Simulation summary

With HSE06 on r²SCAN geometries, we obtain for a Ga atom (bonded to 5 O; 3.09 Å from the defect) at an O vacancy with one H 4.2 Å away (charge -1; as H on metal; the missing O was bonded to 2 In and 1 Zn; the metals nearest to the vacant site are In at 1.6 Å, In at 1.8 Å, Zn at 2.2 Å, Zn at 2.6 Å and In at 3.4 Å) in a-InGaZnO4 at a low density of 5.24 g/cm³ (remark: such values missed their lab check; a learned potential made the glass; metals trap two of the electrons, and in HSE06 such forms are almost never as stable as charge +1) a ⁷¹Ga C_Q of 12.8 MHz.

With r2SCAN, we obtain for the 10 non-hydroxyl O atoms (those within 4 Å of the defect) at interstitial H (charge -1; as a hydroxyl; nearest metals In at 2.5 Å, Zn at 2.5 Å, In at 2.6 Å, In at 2.7 Å and In at 3.0 Å) in amorphous In-Zn oxide (In:Zn = 2:1) (remark: not checked against measurements; a learned potential made the glass; it may ionize in a larger cell; metals trap two of the electrons, and in HSE06 such forms are almost never as stable as charge +1; without the cell's charged background, about 0.2 eV higher per unit of positive charge) a mean initial-state O 1s core-level shift (CLS) in binding energy vs. the same atoms without the defect of -0.02 eV.

Calculations on MgZnO2 (Pmc21) with Hf on 12.5% of the Mg sites (2.6×10²¹ cm⁻³) (ordered alloy, periodic array of neutral dopants, at the undoped r2SCAN lattice, site symmetry m, no spin-orbit coupling) with HSE06 on r²SCAN geometries (remark: not checked against measurements; the host is distorted throughout the cell) yield a mean energy of the Hf d level in the conduction band relative to the VBM of 7.58 eV, a lower edge of the resonant Hf d level in the CB with respect to the VBM of 6.39 eV, an E_top − E_VBM for the Hf d level in the conduction band of 8.73 eV, an occupancy of the Hf d level in the conduction band of 0.0 % and a proportion of the hafnium d level in the conduction band residing on hafnium of 41 %.

With rev-vdW-DF2, we obtain for the band of the C-H stretch of CH3 bonded to N (the 7th highest in wavenumber of 7 such; one mode per cell) at the reacting site after the step Ta(NMe2)5 → Ta(NMe2)4* + NMe2* on bare Ru(0001) (1.0 nm² cell) (remark: such values missed their lab check in r2SCAN+rVV10; the product may have lower forms) a harmonic vibrational frequency of 2629 1/cm.

Calculations on gaseous Te(NH2)(OtBu) (name: amido(tert-butoxo)tellurium) with r²SCAN-D4//ωB97X-D3(BJ) (remark: not checked against measurements) yield a vertical ionization energy of 7.78 eV, an ionization energy (adiabatic) of 7.38 eV, an EA_ad of 0.85 eV and a negative-ion vertical detachment energy of 2.07 eV.

With PBE0-D3(BJ)/SMD//B3LYP-D4 with no outer waters, we obtain for the aqueous reaction [MoO3(OH)]⁻ + C7H6O3 → [MoO2(C7H4O3)(OH)(H2O)]⁻ (ligand, in any protonation state: salicylate) (remark: not checked against measurements, and ωB97M-V/SMD's mean absolute error on binding constants is 9.3 log units) a common logarithm of the reaction equilibrium constant at 25 °C of -3.7.

Calculations on the gas-phase abstraction Rh(Me-amd)(CO)2 + O → Rh(CH3NC(CH3)NCH2)(CO)2 + OH (Me-amd: N,N'-dimethylacetamidinate) with ωB97X-D3(BJ) yield a C–H bond distance (reacting bond, first reactant) of 1.10 Å, a C-H Mayer BO (reacting bond, reactant 1) of 0.96, a Hirshfeld atomic charge on rhodium in reactant 1 of 0.22 e and a q(C) at the reaction center of reactant 1 (Hirshfeld) of -0.07 e.

With HSE06 ΔSCF on r²SCAN geometries, we obtain for a nearest-neighbor Al_Ga–Mg_Ga pair in β-Ga2O3 (space group C2/m) (charge -1, on the Ga site with 6 O at 1.94 to 2.08 Å, atom: O with 1 Ga at 1.81 Å, 1 Al at 1.83 Å and 1 Mg at 2.03 Å, 1.8 Å from the defect) (remark: such values missed their lab check) an O 1s binding energy shift with respect to the corresponding site in the pristine bulk of -0.97 eV and a ΔEB(O 1s) relative to the perfect-crystal O site average of -1.20 eV.

With ωB97M-V//ωB97X-D3(BJ), we obtain for the reactant-side complex (gas-phase protolysis, Ta(CH3O)Cl4 + CH3OH → Ta(CH3O)2Cl3 + HCl) (multiplicity = 1) (remark: not checked against measurements) a relative enthalpy at 298 K (vs. separated reactants) of -97.0 kJ mol⁻¹.

Calculations on a Zn atom (bonded to 4 O; 3.69 Å from the defect) (the lower in coupling of 2 such) at an O vacancy (charge 0; the missing O was bonded to 1 In and 3 Zn; nearest metals Zn at 1.5 Å, In at 1.9 Å, Zn at 2.3 Å, Zn at 2.5 Å and Zn at 3.7 Å) in amorphous phase of In-Ga-Zn-O with 2:1:2 cation stoichiometry with LAK on r²SCAN geometries (remark: such values missed their lab check; a learned potential made the glass) yield a zinc-67 quadrupolar coupling C_Q of -24.8 MHz.

With PBEsol on HSE06 geometries, we obtain for a nearest-neighbor Y_Hf–H_i pair in zircon-type HfSiO4 (charge -1, spin 1/2, about C1 symmetry, nucleus: Y with 8 O at 2.22 to 2.41 Å and 1 H at 2.71 Å, part of the defect, 2.71 Å from the atom with the most spin) (remark: this charge is never the stable one; the isotropic part lacks core polarization) a ⁸⁹Y isotropic hyperfine coupling constant of 1.87 MHz and an anisotropic ⁸⁹Y hyperfine parameter b (A∥ = a + 2b) of 0.00 MHz.

With r2SCAN, we obtain for interstitial hydrogen in amorphous indium gallium magnesium oxide (In:Ga:Mg = 1:1:1) (mean over sites, Fermi level at the conduction band minimum, against ½H2) (remark: a learned potential made the glass; not checked against measurements; some of its traps are shallow in r2SCAN, and may ionise in a larger cell) an E_form, charge state -1 of 0.53 eV.

Calculations on the removal of one surface atom as ZnF2(g) on restructured fluorinated (10-10)-oriented wurtzite ZnO surface with F, after exchanging 3.0 × 10¹⁴ O atoms/cm² for 2 F apiece (1.34 nm² supercell) with RPBE//r²SCAN+rVV10 (remark: not checked against measurements; a rebuilt layer, which a real surface needn't reach; an upper bound) yield a removal energy at the easiest site found, with any ligands taken from the surface of 2.18 eV.

Calculations on the reaction O-AlMe(OiPr)* + H2O2 → O-Al(OMe)(OiPr)* + H2O (oxidant's insertion; following O-H* + AlMe2(OiPr) → O-AlMe(OiPr)* + CH4; the grafted Al is bonded to one O and one OH of the surface) on α-cristobalite SiO2(101) with 4.9 single silanols per nm² (1.63 nm² cell) with r²SCAN+rVV10 yield a highest occupied orbital energy E_HOMO of the unreacted slab (vacuum level at zero) of -6.75 eV, a position of the initial slab's lowest empty electronic state relative to E_vac of -1.47 eV, a vacuum-referenced highest occupied level of the reacted slab once any volatile product has desorbed of -6.45 eV and a vacuum-aligned lowest empty level of the slab after reaction and purge of any gaseous product of -1.47 eV.

Calculations on polar o-Hf0.25Zr0.75O2 with 3.12% of the cations replaced by Ca and 1.56% of the O sites left vacant as compensation (unstressed, one Zr24Hf7CaO63 SQS, uniform polarization inversion, polar → tetragonal → reversed polar) with r2SCAN (remark: the same calculation in r2SCAN+rVV10 missed its lab check; real films switch at far lower fields) yield an ideal coercive field from the steepest point of the switching energy profile, forward of 9.1 MV/cm and an intrinsic coercive field from max. dE/dP along the path, backward switching of 7.0 MV/cm.

Calculations on an O atom (bonded to 1 Al at 1.82 Å, 1 Ga at 1.89 Å and 1 In at 2.08 Å; bonded to the added Al; 3.3 Å into the amorphous InGaZn4O7 from the interface) at Al on Zn's site with added H (charge +2; 3.6 Å into the amorphous InGaZn4O7 from the interface) in a stack of a-HfO2 on a-InGaZn4O7 with PBEsol ΔSCF on HSE06 geometries (remark: atoms' shifts narrowly missed their lab check; one small model of the interface) yield an oxygen 1s binding energy minus its average over the interior of the amorphous InGaZn4O7 lacking the defect of 1.10 eV, an initial-state contribution to the O 1s core-level shift relative to the mean line position inside defect-free amorphous InGaZn4O7 of 0.69 eV and a final-state contribution to the O 1s core-level shift relative to the mean line inside defect-free amorphous InGaZn4O7 of 0.41 eV.

Calculations on copper atoms randomly occupying hafnium lattice sites in HfN (space group Fm-3m) (concentration 24% on the hafnium sublattice, 12.0 per 100 sites overall) with PBEsol (remark: the lattice partly rebuilt itself on relaxing; not fully relaxed) yield a smallest nearest-neighbour separation between copper atoms of 2.40 Å, a minimum interatomic distance r_min for Cu-Hf pairs of 2.62 Å, a minimum interatomic distance r_min for Cu-N pairs of 1.82 Å, a smallest nearest-neighbour separation between hafnium atoms of 3.04 Å, a minimum interatomic distance r_min for Hf-N pairs of 2.00 Å and a smallest nearest-neighbour separation between nitrogen atoms of 2.83 Å.

With r2SCAN, we obtain for mode I cleavage on (11-20) in SiC (space group P63mc) (4H) (remark: this method missed its lab check; leaves out plastic flow and lattice trapping) a Griffith fracture toughness K_Ic (min. over crack front orientations) of 1.71 MPa m^0.5 and a highest mode-I Griffith critical stress intensity KG among all crack-front directions of 1.75 MPa m^0.5.

Calculations on N on O's site with added H near the interface of amorphous HfO2 on amorphous In2O3 (5.5 Å into the amorphous In2O3 from interface 1) with HSE06 (remark: one site in one model; shallow levels aren't counted; the passivant doesn't stay bonded at the defect; includes a wider rearrangement of the stack; a more oxidized form may be more stable) yield a charge state stable throughout the band gap of amorphous In2O3 of 6 e.

Calculations on the reconstructed C54 TiSi2(001) slab with 30.6 F per nm² adsorbed (1.57 nm² supercell) with r²SCAN+rVV10 (remark: a rebuilt layer, which a real surface needn't reach) yield an average Bader charge, before surface modification, on surface Ti atoms that receive 1 added F of 1.25 e, a post-modification mean Bader charge of surface Ti bound to 1 added F of 1.35 e, a mean bond length before surface modification of the Ti–Si and Ti–Ti backbonds that stay unbroken (surface Ti that binds 1 of the added F atoms) of 2.701 Å and a mean interatomic distance along the retained back-bonds between surface Ti bound to 1 newly introduced F and its Si and Ti neighbours, following modification of 2.746 Å.

With r²SCAN on HSE06 geometries, we obtain for a nearest-neighbor F_O–Nb_Zr pair in monoclinic ZrO2 (charge 0, spin 1, on the O site with 3 Zr at a mean 2.09 Å, about C1 symmetry, nucleus: Nb with 6 O at 2.09 to 2.28 Å and 1 F at 2.22 Å, part of the defect and with the most spin) (remark: transition-metal guests' couplings missed their lab check; the orbital term is left out, and may be large; in a test radical the isotropic part was over 25% off the all-electron value) an axial part (A∥ − A_iso)/2 of the niobium-93 hyperfine tensor of -22.4 MHz.

With binary-encounter-Bethe (BEB) theory on Hartree-Fock orbitals with an ωB97M-V threshold, we obtain for gaseous W(O)Et4 (name: tetraethyloxotungsten) (remark: not checked against measurements) a Maxwell-averaged electron ionisation rate coefficient ⟨σv⟩ at Te = 2 eV of 5.8e-16 m³/s, a Maxwell-averaged electron ionisation rate coefficient ⟨σv⟩ at Te = 3 eV of 4.7e-15 m³/s, a Maxwell-averaged electron ionisation rate coefficient ⟨σv⟩ at Te = 5 eV of 3.3e-14 m³/s and a Maxwell-averaged electron ionisation rate coefficient ⟨σv⟩ at Te = 10 eV of 1.8e-13 m³/s.

Calculations on a Zn atom (bonded to 4 O; 3.06 Å from the defect) at interstitial H (charge -1; as a hydroxyl; nearest metals Zn at 2.5 Å, Ga at 2.5 Å, Zn at 2.5 Å, Ga at 2.6 Å and Ga at 3.0 Å) in a-Ga-Zn-O (cation ratio Ga:Zn = 1:1) with LAK on r²SCAN geometries (remark: such values missed their lab check; a learned potential made the glass; metals trap two of the electrons; includes a lasting rearrangement of the glass) yield a zinc-67 quadrupolar coupling C_Q of -4.6 MHz.

Calculations on the ligand exchange [TaO(OH)3(H2O)2] + C6H6O3 → [Ta(C6H5O3)(OH)4] + 2 H2O in water (ligand, in any protonation state: maltolate) with PBE0-D3(BJ)/SMD//B3LYP-D4 with no outer waters (remark: not checked against measurements, and ωB97M-V/SMD's mean absolute error on binding constants is 9.3 log units) yield a common logarithm of the reaction equilibrium constant at 25 °C of 9.7.

With r2SCAN, we obtain for an In atom (bonded to 5 O; 3.04 Å from the defect) at interstitial H (charge +1; as a hydroxyl; nearest metals In at 2.6 Å, In at 2.6 Å, Ga at 2.6 Å, Ga at 2.7 Å and In at 3.0 Å) in amorphous phase of In-Ga-Zn-O with 3:2:1 cation stoichiometry (remark: not checked against measurements; a learned potential made the glass; without the cell's charged background, about 0.2 eV higher per unit of positive charge; with the core hole its sign may differ) an In 1s binding energy shift without final-state effects, relative to the In average in the defect-free film of 0.28 eV and a defect-induced initial-state shift in the In 1s binding energy of the same atom of 0.23 eV.

With r²SCAN+rVV10//rev-vdW-DF2, we obtain for Hhfac adsorbed on Ir(100) (Hhfac: hexafluoroacetylacetone (enol)) (remark: the same calculation in rev-vdW-DF2 missed its lab check) an adsorbate binding energy (negative = attractive) of -3.06 eV and a formation energy relative to H2O(g), CH4(g), HF(g) and H2(g) of 7.50 eV.

Calculations on a nearest-neighbor Mn_Ga–Sc_Ga pair in hexagonal GaN (charge +1, spin 3/2, about Cs symmetry, nucleus: Sc with 4 N at 2.04 to 2.12 Å, part of the defect, 3.16 Å from the atom with the most spin) with r²SCAN on HSE06 geometries (remark: transition-metal guests' couplings missed their lab check) yield an isotropic component of the ⁴⁵Sc hyperfine interaction of 3.41 MHz and a ⁴⁵Sc dipolar hyperfine coupling constant T (A∥ = a_iso + 2T) of 0.60 MHz.

Calculations on a Ga atom (with a share of the trapped electrons; neighbours O at 1.86, 1.87 and 1.92 Å; nearest metal Ga at 2.43 Å; 2.77 Å from the defect) at an O vacancy (charge 0; the missing O was bonded to 3 Ga; nearest metals Ga at 1.4 Å, Ga at 2.2 Å, Ga at 2.8 Å, Zn at 3.3 Å and Ga at 3.3 Å) in a-Ga-Zn-O (cation ratio Ga:Zn = 2:1) with LAK ΔSCF on r²SCAN geometries (remark: not checked against measurements; a learned potential made the glass) yield an EB(Ga 2p) − ⟨EB(Ga 2p, defect-free film)⟩ of -0.72 eV.

Calculations on water-induced Si–Si bond scission in the Si(SiH3)F2-SiH3 cluster model of silicon in aqueous solution (extra explicit H2O: 4, medium: pure water, path: associative, not the lowest found) with ωB97M-V/SMD//B3LYP-D4 (remark: this method missed its lab check) yield an activation free energy at 25 °C (largest rise from the reactants or any earlier minimum) of 81.4 kJ mol⁻¹.

With r2SCAN, we obtain for PtAl2 (space group Fm-3m) (fluorite phase, compressive loading parallel to [110], uniaxial stress condition) a compressive Cauchy stress at a compressive strain of 0.8% of 0.96 GPa, a compressive Cauchy stress at a compressive strain of 2% of 2.21 GPa, a compressive Cauchy stress at a compressive strain of 4% of 3.38 GPa and a compressive Cauchy stress at a compressive strain of 5% of 3.64 GPa.

With DD-r²SCAN + one-dimensional multiphonon theory with HSE06 coupling, we obtain for the point defect Ag_In in bixbyite In2O3 (space group Ia-3) (In site type: 6 × O at mean 2.19 Å, spin polarization 1 μB at q = +1 and 0 μB at q = 0, metastable minimum used for q = +1) (remark: the host also self-traps holes; such values missed their lab check badly, and real capture can be far faster) a σp (direct multiphonon, 300 K, q = 0) of 2.5e-16 cm².

Calculations on an O atom (neighbours Ga at 1.85 Å (which has 3 O), Ga at 1.92 Å (4 O), Ga at 2.05 Å (5 O); 2.36 Å from the defect) at an O vacancy holding one H (charge +1; as H on metal; the missing O was bonded to 3 Ga; nearest metals Ga at 1.7 Å, Ga at 2.1 Å, Ga at 2.2 Å, Ga at 3.4 Å and Ga at 3.6 Å) in amorphous In-Ga oxide (In:Ga = 1:5) with HSE06 on r²SCAN geometries (remark: such values missed their lab check; a learned potential made the glass; the structure isn't a minimum in HSE06) yield a C_Q(¹⁷O) of 6.82 MHz and a quadrupole asymmetry parameter η of 0.73.